NiCuAl2 (R3m) by HSE06 => density of states N(E) averaged over approximately EF ± 0.2 eV 0.260 states/eV per atom
InAlS2 (C2) by r2SCAN (remark: doubtful: this method may have relaxed the cell to another structure than the given one) => reciprocal of the direction-averaged inverse hole effective mass 1.089 m_0